Simulation summary

HSE06@PBE gives 14H-SiC (ε_biax = +1.5% in the (10-10) plane) a theoretical Eg (direct) of 3.934 eV. When unstrained SiC (cubic, F-43m) is measured, the smallest direct gap is 6.0 eV (300 K).